Simulation summary

At the HSE06 level, Si in place of C close to the boundary between the SiO2 film and the 4H-SiC(11-20) substrate (in 4H-SiC, d = 6.8 Å from interface 2, site CN = 4 (Si)) (remark: one site in one model; this method missed its lab check) shows a Hubbard U of the defect level, U_eff, with q = +1 as the middle charge state of 0.44 eV.

At the rev-vdW-DF2 level, monolayer MoSe2 on monolayer WSe2 at 0° twist with AbA BcB stacking (sites lettered from the bottom, anions in capitals, strained to a common lattice, doped by two symmetric gates, carriers at 300 K, atoms held fixed, steps are vacuum above minus below, each extrapolated to the plane midway between the outermost atoms) (remark: the same calculation in r2SCAN+rVV10 missed its lab check) shows a potential step at an electron density of 3×10¹³ cm⁻² of -156.4 mV.

At the r2SCAN+rVV10 level, the etch step *ReO3 + *F → ReO3F(g) (the Re is an adatom, and takes F from the terrace) on Re(0001) with 1.0 F per nm² on its terrace (1.05 nm² cell) shows a TS Bader partial charge on the reacting F atom of -0.68 e.

At the r2SCAN+rVV10 level, a surface Ti atom (bonded to 5 N, and to Cl of the adsorbate; 0.1 Å below the adsorbate-free surface's top heavy atom; one of 3 alike) beside the adsorbed product of the step HfCl4 → HfCl3* + Cl* on bare TiN(100) (coverage 0.86 per nm²) (remark: the program warned about the relaxation's electronic state; the product may have lower forms) shows a shortest Ti–N bond of 2.04 Å, a Ti-N bond length (max) of 2.23 Å and an interatomic distance of the Ti-Cl bond (substrate to adsorbate) of 2.82 Å.

According to r2SCAN+rVV10, CoCp2 adsorbed on bare NiSi(010), in the setting Pnma, whose b is the shortest axis (coverage 0.89 per nm², intact) (remark: partly dissociated, with a bond stretched by over 18%; the thin slab distorts; the surface is metastable, as it has a lower form) has a closest bonding distance of adsorbate C to surface Si of 1.94 Å, a maximum change in Co–C bond length upon adsorption of 0.583 Å, a largest C-C bond length change upon adsorption of 0.134 Å and a maximum change in C–H bond length upon adsorption of 0.019 Å.

According to PBE0-D3(BJ), gaseous [ZnMeI]2 has a dipole moment μ of 0.01 D, a HOMO energy, E_HOMO of -7.29 eV, a computed HOMO-LUMO energy gap of 6.37 eV, a zero-point energy (ZPE) of 190.5 kJ/mol, a S⦵(298 K) of 501 J/(mol K) and a harmonic wavenumber of the strongest infrared band of 714 1/cm.

According to r2SCAN+rVV10, interstitial H at the coincidence interface of Al3Sc(111) with two sheets of graphene (most stable site, one solute atom per 0.87 nm², matched at 3:16 surface cells, rotated by 30°, graphene strained by 1.8% and 1.8%) (remark: an idealized interface, with no sites tried inside the graphene) has a nearest Al neighbor distance of the H solute of 1.87 Å, a nearest Sc neighbor distance of the H solute of 2.01 Å, a Bader charge of the H solute of -0.92 e, a Hirshfeld-projected local moment on the H impurity atom of 0.00 μ_B and a Voronoi cell volume of the H solute of 14.4 Å^3.

At the HSE06 level, Al incorporated on the La sublattice in A-La2O3 (total magnetization (μB): 0 for q = 0, 1 for q = -1) (remark: depends on the cell's size; the host also self-traps holes; such energies were too low in their lab check) shows a vertical luminescence energy for valence-band hole capture, initial defect charge -1 of 3.76 eV.

At the B2GP-PLYP-D3(BJ)//ωB97X-D3(BJ) level, the gas-phase dissociative electron attachment e⁻ + Hf(NMe2)2(OiPr) → Hf(NMe2)(OiPr)⁻ + NMe2 (remark: not checked against measurements) shows a thermodynamic threshold energy at 0 K of 3.73 eV.

According to HSE06 on r2SCAN geometries, an O atom (bonded to 2 In, 1 Ga and 1 Zn; 2.78 Å from the defect) at interstitial H (charge -1; as H on metal; nearest metals In at 1.9 Å, In at 2.1 Å, Ga at 2.2 Å, Zn at 3.0 Å and Zn at 3.1 Å) in amorphous In-Ga-Zn oxide (In:Ga:Zn = 5:1:3) (remark: such values missed their lab check; a learned potential made the glass; usually not the lowest form at this charge) has an electric quadrupole coupling constant C_Q of the O-17 nucleus of 2.53 MHz.

At the rev-vdW-DF2//r2SCAN+rVV10 level, the reaction Hf(NMe2)4 → Hf(NMe2)3* + NMe2* (Hf(NMe2)4 = tetrakis(dimethylamido)hafnium) on a-WO3 surface (4.1 OH nm⁻²) representing the native oxide of tungsten (lateral cell area: 1.46 nm²) (remark: r2SCAN+rVV10 missed its lab check on barriers; a lower path may exist; one patch of a glass that a learned potential made) shows a barrier height measured from the adsorbed state of 0.23 eV and an apparent barrier (transition state vs. separated reactants) of -1.41 eV.

According to harmonic transition-state theory on optB88-vdW//rev-vdW-DF2, the reaction CH3C(C)(CH3)NH2* → CH3C(C)CH3* + NH2* on Ru(0001) (remark: the same calculation in rev-vdW-DF2 missed its lab check on barriers) has a log10 of the rate constant of the forward reaction in s⁻¹ at 200 °C of 4.1, a log10 of the rate constant of the forward reaction in s⁻¹ at 300 °C of 5.8, a log10 of the rate constant of the forward reaction in s⁻¹ at 400 °C of 7.0 and a log10 of the reverse rate coefficient in s⁻¹ per surface site at 300 °C, for unit coverages of the reacting species of 1.0.

At the ωB97X-D3(BJ) level, the gas-phase reaction Si(CH3)3(OCH3) + cyclo[CH2SiH2CH2SiH2] → Si(CH3)3(CH2SiH2CH2SiH2OCH3) (second reactant: a molecular model of a carbosilane ring of two Si; surface modeled: a low-k organosilicate) shows an entropy of reaction at 298 K and 1 bar of -162.7 J/(mol K) and a ZPE contribution to the enthalpy of reaction of 7.9 kJ/mol.

At the rev-vdW-DF2 level, CH3CCHCCH3(a) → CH3CCHCCH2(a) + H(a) on Al3Sc(111)-Al/Sc (remark: not checked against measurements) shows a ΔE of reaction with adsorbates at infinite separation of 0.43 eV.

At the r2SCAN-D4//ωB97X-D3(BJ) level, the gas-phase dissociative electron attachment e⁻ + GeHMeCl → GeMeCl⁻ + H (remark: not checked against measurements) shows a thermodynamic threshold energy at 0 K of 0.84 eV.

According to LDA, antipolar orthorhombic (Pbca) HfO2 with La on 6.25% of the cation sites and Ta on 6.25% of the cation sites (stress-free, one quasi-random Hf28La2Ta2O64 cell) (remark: not checked against measurements) has a minimum pseudocubic lattice parameter of 4.989 Å, a median of the three pseudocubic lattice parameters of 5.036 Å and a max(a_pc, b_pc, c_pc) of 5.194 Å.

At the HSE06 level, As_i diffusion in hexagonal GaN (path: the lowest for long-range travel within one plane, charge +3) (remark: a rival form or path lies close; not checked against measurements) shows a lowest principal value of the elastic dipole difference, saddle point minus orientation-averaged ground state (positive = expansive) of -15.5 eV, a ΔP_2 (ΔP_1 ≤ ΔP_2 ≤ ΔP_3), principal values of the saddle-point elastic dipole minus the orientation-averaged ground-state dipole, positive = expansive of 2.2 eV and a largest eigenvalue of ΔP_ij = P_ij(saddle) − ⟨P_ij(ground state)⟩ averaged over orientations (positive for lattice expansion) of 14.9 eV.

According to harmonic transition-state theory on rev-vdW-DF2, SiCl2I_ads → SiClI_ads + Cl_ads on silicon-terminated TaSi2(10-12) (remark: this method missed its lab check on barriers) has a log10 of the rate constant of the forward reaction in s⁻¹ at 200 °C of 9.6, a log10 of the rate constant of the forward reaction in s⁻¹ at 300 °C of 10.1, a log10 of the rate constant of the forward reaction in s⁻¹ at 400 °C of 10.4 and a log10 of the reverse rate coefficient in s⁻¹ per surface site at 300 °C, for unit coverages of the reacting species of 9.0.

According to rev-vdW-DF2, the surface step SiCl(ads) → Cl(ads) + Si(ads) on Mo5Si3(110) with Si termination (remark: the saddle is mainly another motion than the bond's breaking) has a d(Si–Cl) at the transition state for the bond being cleaved of 2.17 Å, a magnitude of the TS imaginary frequency with the slab atoms held fixed of 37 1/cm, a net Bader charge on the adsorbate in the activated complex of -0.14 e and a ΔZPE‡ (forward) of -0.02 eV.

According to DD-PBE0 on HSE06 geometries, a complex of Ti incorporated on the Si sublattice and an interstitial H atom in β-Si3N4 (charge -2, spin 1/2, about Cs symmetry, nucleus: Si with 4 N at 1.69 to 1.76 Å, 3.28 Å from the atom with the most spin, mean of 2 alike) has a Voronoi spin population of the atom of 0.005 electrons.

According to transition-state theory on rev-vdW-DF2//r2SCAN+rVV10, the reaction Ru(EtCp)2 → C14H17Ru* + H* (by C-H scission; Ru(EtCp)2 = bis(ethylcyclopentadienyl)ruthenium) at a full inhibitor layer of 1,3-dimethylimidazol-2-ylidene (bound by IMe → C5H7N2* + ½ H2; 3.4 per nm²) on Cu (111), bare (1.48 nm² surface unit cell, gas-phase pressure of 10 Pa) (remark: not checked against measurements; an unconfirmed saddle; assumes that the H is carried off; the inhibitors move aside, over an unknown barrier; with estimated vibrations) has a log10 of the site-normalized net reaction rate in s⁻¹ at 150 °C, with competing channels neglected of -23.0, a log10 of the site-normalized net reaction rate in s⁻¹ at 250 °C, with competing channels neglected of -18.7 and a log10 of the site-normalized net reaction rate in s⁻¹ at 350 °C, with competing channels neglected of -15.8.

At the r²SCAN level, the 96 O atoms in amorphous multicomponent oxide with In, Ga and Zn cations in a mole ratio of 3:1:2 (melt-quench model no. 4, without defects) (remark: not checked against measurements; a learned potential made the glass) shows a mean initial-state 1s binding energy of the 7 O atoms bound to 3 In minus that of all O atoms of -0.33 eV, an initial-state ΔBE(O 1s), avg. of the 7 atoms bonded to 3 In + 1 Ga vs. avg. of all O of 0.18 eV, an initial-state ΔBE(O 1s), avg. of the 16 atoms bonded to 3 In + 1 Zn vs. avg. of all O of 0.04 eV, a mean initial-state 1s binding energy of the 6 O atoms bound to 4 In minus that of all O atoms of -0.02 eV, an average initial-state O 1s binding energy shift of the 5 atoms coordinated by 1 In, 1 Ga and 1 Zn relative to the overall O average of -0.15 eV and an average initial-state O 1s binding energy shift of the 4 atoms coordinated by 1 In, 1 Ga and 2 Zn relative to the overall O average of 0.24 eV.

According to PBE0-D3(BJ)//ωB97X-D3(BJ), gaseous IrOBr3 (name: tribromooxoiridium) (remark: not checked against measurements) has a vertical ionization potential of 9.44 eV, an adiabatic IP of 9.37 eV, a vertical electron affinity of 2.86 eV, an electron affinity E(optimized neutral) − E(optimized anion) of 3.47 eV and an anion VDE of 4.20 eV.

According to PBEsol, Pca2_1 HfO2:(Y,Ce) with 6.25% Y and 3.12% Ce on the cation sublattice and 1.56% charge-compensating V_O on the O sublattice (no applied stress, Hf29Y2CeO63 quasirandom supercell (one configuration), homogeneous reversal via polar-spacer layer interchange) (remark: not checked against measurements; another path to the same state is lower) has a barrier height for polarization switching of 88.9 meV per formula unit.

According to B2GP-PLYP-D3(BJ)//ωB97X-D3(BJ), the gas-phase dissociative ionization e⁻ + MoOCl(NMe2) → MoOCl + NMe2⁺ + 2 e⁻ (remark: not checked against measurements; a ground state's spin is unsure; the ion is taken intact, though it has a lower isomer) has a thermodynamic threshold energy at 0 K of 12.29 eV.

At the r2SCAN+rVV10 level, polar orthorhombic ZrO2 (space group Pca2_1) with 3.12% of the cations replaced by Gd and 1.56% of the anions replaced by F (fully relaxed Zr31GdO63F supercell, one special quasi-random structure) shows a Q_Bader(Gd), mean of 2.22 e, a Q_Bader(Zr), mean of 2.69 e, a Q_Bader(O), mean of -1.35 e and a Q_Bader(F), mean of -0.82 e.

At the scalar-relativistic r2SCAN level, a pair of neutral Sb and Ba atoms in vacuum (state: lowest found, ratio: interaction energy / unscreened nuclear repulsion energy) (remark: not checked against measurements) shows a Coulomb screening function at an internuclear distance of 0.8 Å of 0.0153, a Coulomb screening function at an internuclear distance of 0.9 Å of 0.0110, a Coulomb screening function at an internuclear distance of 1 Å of 0.00794, a Coulomb screening function at an internuclear distance of 1.1 Å of 0.00583, a Coulomb screening function at an internuclear distance of 1.2 Å of 0.00437 and a Coulomb screening function at an internuclear distance of 1.3 Å of 0.00331.

According to HSE06 on r2SCAN geometries, a Ga atom (bonded to 4 O; 3.00 Å from the defect) at an O vacancy holding two H (charge 0; as two H on metals; the missing O was bonded to 2 In and 2 Zn; nearest metals In at 2.0 Å, Zn at 2.2 Å, In at 2.3 Å, Zn at 2.5 Å and Zn at 3.5 Å) in low-density a-InGaZnO4 model with ρ = 5.53 g·cm⁻³ (remark: such values missed their lab check; a learned potential made the glass) has a NQCC C_Q for Ga-71 of 15.8 MHz.

According to rev-vdW-DF2, the surface reaction Mo(CH2CHCHCH2)(CH2CHCHCH)_ads → Mo(CH2CHCHCH2)_ads + CH2CHCHCH_ads over Mo(110) (remark: this method missed its lab check) has a reaction barrier measured from the adsorbed reactant of 0.86 eV.

According to transition-state theory on RPBE//r2SCAN+rVV10, the etch step (*O)4Si + HF(g) → (*O)3SiF + *OH (HF breaking the Si-O back bond) on bare α-quartz SiO2(0001), closed by siloxane bridges (lateral cell area of 1.44 nm²) (remark: r2SCAN+rVV10 missed its lab check on barriers; a higher saddle may lie on the way) has a log10 of the reaction rate per free site (s⁻¹) from the gas at 1 Torr and 25 °C of -37.0, a log10 of the reaction rate per free site (s⁻¹) from the gas at 1 Torr and 250 °C of -20.3 and a log10 of the reaction rate per free site (s⁻¹) from the gas at 1 Torr and 600 °C of -11.3.

At the collision-limit rate theory on ωB97M-V//ωB97X-D3(BJ) level, the gas-phase protolysis CuI + HCOOH → Cu(HCOO) + HI (remark: this method missed its lab check on rates; no saddle was found, and the real rate may be far lower) shows a base-10 logarithm of an upper limit to the limiting high-pressure rate constant k_∞ in cm³ molecule⁻¹ s⁻¹ at 100 °C of -21.6, a base-10 logarithm of an upper limit to the limiting high-pressure rate constant k_∞ in cm³ molecule⁻¹ s⁻¹ at 200 °C of -19.1, a base-10 logarithm of an upper limit to the limiting high-pressure rate constant k_∞ in cm³ molecule⁻¹ s⁻¹ at 300 °C of -17.5 and a base-10 logarithm of an upper limit to the limiting high-pressure rate constant k_∞ in cm³ molecule⁻¹ s⁻¹ at 400 °C of -16.3.

According to LAK on r2SCAN geometries, an O atom (bonded to 3 In and 1 Ga at 1.88 to 2.27 Å) in amorphous multicomponent oxide with In, Ga and Zn cations in a mole ratio of 3:2:1 (melt-quench model no. 1, without defects) (remark: such values missed their lab check; a learned potential made the glass; the sign means little, as η is near 1) has an electric quadrupole coupling constant C_Q of the O-17 nucleus of -1.67 MHz.